According to transition-state theory on optB88-vdW//r2SCAN+rVV10, the reaction O-[C5H13O2Si]* + MoO2Cl2 → O-MoOCl2(O[C5H13O2Si])* at a full inhibitor layer of trimethoxy(propyl)silane (bound by Si(nPr)(OMe)3 + H* → SiC5H13O2* + CH4O; 2.8 per nm²) on amorphous SiO2 with 4.1 OH per nm² (1.45 nm² cell, gas at 10 Pa) (remark: not checked against measurements; one patch of a glass that a learned potential made; the product can fall back, so it assumes a further step that takes 1 s; the slab has a lower form; with estimated vibrations) has a log10 of the net rate per site in s⁻¹, ignoring competing reactions (250 °C) of -11.4, a log10 of the net rate per site in s⁻¹, ignoring competing reactions (400 °C) of -12.1 and a log10 of the net rate per site in s⁻¹, ignoring competing reactions (550 °C) of -12.5.